Simulation summary

Crystal  Space group  System  Method  Remark  Result
Ta2AlO6  P4_2/mnm, no. 136  (100) surface, film thickness 9.3 Å  LDA  doubtful: it includes the strain energy of another functional's geometry  γ_surf 1.38 J m-2
Ta2WMo2  Fmm2, no. 42  (010) surface, film thickness 6.8 Å  MS0  -  average DOS within approximately ±0.2 eV of the Fermi level 0.974 states/eV per atom
IrPtGe2  P2_1/m, no. 11  (010) surface, film thickness 7.4 Å  BLYP  -  average DOS within approximately ±0.2 eV of the Fermi level 0.517 states/eV per atom
CuSbF6  Fm-3m, no. 225  tin incorporated on the antimony sublattice (Sn_Sb), site fraction 1/4  PET-OMat-S (machine-learned potential)  -  substitution energy E_sub -0.63 eV
NbRuGe  P-6m2, no. 187  -  PBEsol  -  mean atomic volume 15.1 Å³/atom
CaZn4Al2  I4/mmm, no. 139  neutral calcium vacancy (V_Ca), 28-atom supercell, referenced to the pure elements  r2SCAN  -  defect formation enthalpy ΔH_f 1.53 eV
NpAl3  Pm-3m, no. 221  neutral aluminum vacancy (V_Al), Al-rich environment, 32 atoms per supercell  r2SCAN  doubtful: it includes the strain energy of another functional's geometry  defect formation enthalpy ΔH_f 1.24 eV
ZnSnSb2  I-42d  V substituting for Sn, 1 in 8  r2SCAN  doubtful: the k-mesh, or the interpolation on it, may be too coarse  unit-cell edge length a 6.316 Å; c lattice constant 12.52 Å
KSr2InBr6  R3, no. 146  neutral strontium vacancy (V_Sr) (site 1 of 2), 30-atom simulation cell  HSE06  -  calculated largest eigenvalue gap in the neighborhood of the Fermi level 2.666 eV; calculated E_LUMO − E_HOMO 2.666 eV
AuGaSe2  P4_2/m, no. 84  (101) surface, film thickness 8.8 Å  HSE06  -  E_vac − E_VBM 6.50 eV
CaCu2SiS4  I-42m  neutral Ar interstitial, 32-atom cell, from the pure elements  PBEsol  -  defect formation enthalpy ΔH_f 2.79 eV
tetragonal SiS2  -  gold incorporated on the silicon sublattice (Au_Si), site fraction 1/8  r2SCAN  -  net magnetic moment of the simulation cell (spin only) 0.999 μ_B; highest spin moment of any atom 0.134 μ_B
La2PdCuGe2  P-6m2  (11-20) surface, 8.6 Å film  r²SCAN+SOC  -  γ_surf 1.30 J m-2
Sc6SbSe5  C2/m  -  r²SCAN+SOC  -  average DOS within approximately ±0.4 eV of the Fermi level 0.571 states/eV per atom
In4Ga2ScAlO12  P1, no. 1  -  LDA  doubtful: it includes the strain energy of another functional's geometry  E_form -2.32 eV atom⁻¹
Li2SrCaMg2Si2N6  C2, no. 5  -  PBEsol  -  longitudinal acoustic velocity (polycrystalline average) 7.721 km s⁻¹; polycrystalline transverse sound velocity 4.549 km s⁻¹; Debye temperature derived from elastic moduli 656.8 K
KRhF6  R-3  -  HSE06  -  mean atomic volume 15.8 Å³/atom
La3Fe2N3P2  I4/mmm, no. 139  -  r²SCAN+rVV10  -  mean atomic volume 15.2 Å³/atom
ordered In0.5Al0.5As  Amm2, no. 38  neutral arsenic vacancy (V_As) (next to 3 Al, 1 As and 1 In), 48-atom supercell, referenced to the pure elements  PBEsol  -  defect formation enthalpy ΔH_f 1.18 eV
ZnGa2Se2S2  P-42m  -  PBEsol  -  elastic stiffness constant C44 39.08 GPa; ν_VRH 0.256; longitudinal acoustic velocity (polycrystalline average) 4.465 km s⁻¹; polycrystalline transverse sound velocity 2.556 km s⁻¹; Debye temperature derived from elastic moduli 302.8 K
Y3RhAl3Sn2  P-62m, no. 189  (10-10) surface, film thickness 6.2 Å  HSE06  doubtful: it includes the strain energy of another functional's geometry  γ_surf 1.15 J m-2
Sr2CuZn2Sb3  P6_3/mmc, no. 194  magnesium incorporated on the copper sublattice (Mg_Cu), site fraction 1/6  r²SCAN+D3(BJ)-ATM+SOC  -  substitution energy E_sub 0.48 eV
W2TiMoTe8  P-6m2  neutral W vacancy, 36-atom cell  r2SCAN  -  average DOS within approximately ±0.4 eV of the Fermi level 0.472 states/eV per atom
Ta5Mo  P-3m1, no. 164  -  EAM (force field)  -  mean atomic volume 17.5 Å³/atom
GeCr2VSe6  R3, no. 146  titanium incorporated on the chromium sublattice (Ti_Cr) (site 2 of 2), site fraction 1/8  PBEsol  -  average DOS within approximately ±0.4 eV of the Fermi level 0.463 states/eV per atom; DOS spin polarization near E_F 69.01 %; net magnetic moment of the simulation cell (spin only) 26.78 μ_B; highest spin moment of any atom 2.799 μ_B
La4AgZn3  P4/mmm  Sc substituting for La (next to 4 Ag, 6 La and 4 Zn), 1 in 16  HSE06  -  substitution energy E_sub 0.27 eV
Mg2SiTe4  I-42m  neutral Si vacancy, 56-atom cell, from the pure elements  LDA  doubtful: it includes the strain energy of another functional's geometry  defect formation enthalpy ΔH_f 3.08 eV
KRhTe2  R-3m, no. 166  lead incorporated on the rhodium sublattice (Pb_Rh), site fraction 1/7  PET-OMat-S (machine-learned potential)  -  substitution energy E_sub 0.65 eV
YTi2Rh3  P4/mmm  -  MACE-MPA-0 (machine-learned potential)  -  Hill-averaged shear modulus G_H 36.39 GPa; Young's modulus E in the Hill approximation 100.3 GPa; elastic stiffness constant C11 185.1 GPa; elastic stiffness constant C12 112.1 GPa; elastic stiffness constant C13 108.5 GPa; elastic stiffness constant C33 215.0 GPa
PdP2S6  C2, no. 5  2D slab, N = 2 layers  r²SCAN+D3(BJ)  doubtful  m_e* 0.65 m0
BaCaSn  Pnma, no. 62  (001) surface, film thickness 9.6 Å  PBEsol+D3(BJ)  -  electron affinity χ 0.88 eV
MgCd2SSe2  Cmc2_1, no. 36  (010) surface, film thickness 7.3 Å  HSE06  -  γ_surf 0.36 J m-2